Computed values

[DFT-PBEsol] In2NaI3 (space group Immm), ε_biax = -4.5% in the (010) plane: average ε_∞ = 7.349, isotropically averaged refractive index n(λ → ∞) = 2.711
[DFT-PBEsol] Ag2CdSiS4 (space group Pmn21), +0.8% biaxial strain in the (010) plane: cell volume per atom = 21.6 Å³/atom
[DFT-HSE06] Pb2NaKBr6 (space group R3), +1.6% uniaxial deformation along [1-100]: calculated smallest direct gap = 3.549 eV
[DFT-PBEsol] B4As3P (space group Cm): maximum phonon frequency at Γ (simulation cell) = 737.5 cm-1, mixing energy relative to BAs and BP in the P63mc structure = 11.90 meV per atom